Fe3Al4N5 [C222], (111) surface by r²SCAN => surface energy γ 2.05 J/m2
TcPtP$_{8}$F$_{24}$ [P-43m] by r²SCAN (remark: the magnetic order is undecided) => net spin moment 0.09 Bohr magnetons per atom
(0001) Bi$_{16}$Cu$_{4}$Ni$_{14}$Mg$_{5}$Li$_{6}$ surface [R-3m] by RPBE (remark: relaxed again to a volume 9% larger than its try's) => RPBE E$_{ad}$(CO) -1.31 eV
LaAlTeO6 [P-31c] by HSE06 => calculated minimum direct band gap 5.96 eV, ρ$_{calc}$ 5.58 g/cm^3, energy above the convex hull of competing phases -37 meV per atom